crystal & space group & case & theory & computed band gap [eV] \\
\hline
Mo3RuIrPt & Amm2 & +2.4% uniaxial strain along [001], other dimensions held & PBEsol & 0.00 \\